Calculated properties

At the DFT-PBE level, a B<sub>C</sub> center in Ti<sub>2</sub>CSn MAX phase (+1.6% biaxial strain in the (0001) plane (indexed on the ordered cell), 25% B doping) shows a mean density of states in a window of roughly ±0.4 eV centred on E<sub>F</sub> of 0.447 states/eV per atom.
According to DFT-PBEsol, AgSi<sub>4</sub>(100) surface (space group Fmmm, No. 69) (slab thickness = 9.8 Å) has a mean nearest-neighbour distance of 2.437 angstrom, a z<sub>max</sub> − z<sub>min</sub> of the slab's atomic positions of 8.228 angstrom and a min. internuclear distance of 2.358 angstrom.
According to DFT (LDA), an atomically thin sheet of Sn<sub>2</sub>SeS<sub>3</sub> (space group P-3m1, No. 164) (3-layer slab) has an E<sub>vac</sub> − E<sub>CBM</sub> of 5.5 eV.
According to DFT-PBE, ZrWS<sub>2</sub> (space group Pmm2, No. 25) has a mean density of states in a window of roughly ±0.4 eV centred on E<sub>F</sub> of 0.540 states/eV per atom, a VRH shear modulus G of 88.73 GPa, a Young's modulus (Voigt–Reuss–Hill average) of 227.3 GPa and a Poisson's ratio (Hill) of 0.281.